compound  case  functional  remark  log10 of an upper bound on the rate constant in s⁻¹ (300 °C, in 100 Pa of N2)
gas-phase reaction Ir(C2H4)2Cp → Ir(C2H4)Cp + C2H4  -  a collision-limit estimate on PBE0-D3(BJ) with Lindemann falloff  not checked against measurements  -0.6
the gas-phase reaction RuO3 → RuO2 + O  -  a collision-limit estimate on CCSD(T)//PBE0-D3(BJ) with Lindemann falloff  not checked against measurements; the products need a change of spin  -26.6
gas-phase reaction Al(C2H5)I2 → AlI2 + C2H5  -  a collision-limit estimate on ωB97M(2)//PBE0-D3(BJ) with Lindemann falloff  not checked against measurements  -9.6
gas-phase reaction CH3 → CH2 + H  -  a collision-limit estimate on ωB97M-V//PBE0-D3(BJ) with Lindemann falloff  not checked against measurements  -30.5
gas-phase reaction W(CH3)6 → W(CH3)5 + CH3  -  a collision-limit estimate on PBE0-D3(BJ) with Lindemann falloff  not checked against measurements  5.7
gas-phase reaction SiH3N(CH3)2 → SiH3NCH3 + CH3  -  a collision-limit estimate on PBE0-D3(BJ) with Lindemann falloff  not checked against measurements  -12.0
gas-phase reaction CO → C + O  -  a collision-limit estimate on ωB97M(2)//PBE0-D3(BJ) with Lindemann falloff  not checked against measurements  -90.6
gas-phase reaction Al(dmap)Cl2 → Al(CH3NCH2CH(CH3)O)Cl2 + CH3  dmap: 1-dimethylamino-2-propoxide  a collision-limit estimate on r2SCAN-D4//PBE0-D3(BJ) with Lindemann falloff  not checked against measurements  -6.1